Formula & Space group & Method & Remark & Energy per atom referenced to the P6222 structure [meV per atom] \\
\hline
alpha-cristobalite SiO2 & P41212 & PBE & - & -9.89 \\
SnO2 & No. 152 & PBEsol & doubtful: it includes the strain energy of another functional's geometry & -81.99 \\
tetragonal WSi2 & I4/mmm & r2SCAN & doubtful: it includes the strain energy of another functional's geometry & -71.15 \\